Calculated properties

body-centered cubic Na(110) deposited on orthorhombic MgSiN₂(010) by r2SCAN+rVV10 => shortest distance across 2.29 Å, interface dipole -0.430 eV
hexagonal InGaO₃(0001) deposited on SiO₂(110) [I-42d] by r2SCAN+rVV10 => shortest distance across 1.60 Å
P6/mmm SrPd5(10-10) on P4mm PbTiO3(100) by r2SCAN+rVV10 => shortest distance across 2.15 Å, interface dipole -0.751 eV
hexagonal Hf(0001) deposited on rhombohedral La₄Ti₃O₁₂(0001) by r2SCAN+rVV10 => shortest distance across 2.22 Å, interface dipole 2.61 eV
body-centered cubic V(110) deposited on cubic LaP(100), lattice match 2 by r2SCAN+rVV10 => shortest distance across 2.36 Å, interface dipole 1.72 eV
P63/mmc Ti(0001) on P-4m2 InGaAs2(100) [zincblende (110)] by r2SCAN+rVV10 => shortest distance across 2.44 Å, interface dipole 0.225 eV
tetragonal Zr₂Si(211) deposited on orthorhombic ZrGeTe₄(010) by r2SCAN+rVV10 => shortest distance across 2.69 Å, interface dipole -0.187 eV
rock-salt NbN(100) deposited on tetragonal PrOI(001) by r2SCAN+rVV10 => shortest distance across 3.37 Å, interface dipole 0.109 eV